triclinic TiPtSeSTe2 in P1 by MACE-MPA-0 (machine-learned potential) (remark: doubtful: it includes the strain energy of another functional's geometry) => E_mix (ref. TiPtSe2Te2 and TiPtS2Te2, both Cm) 2.972 meV/atom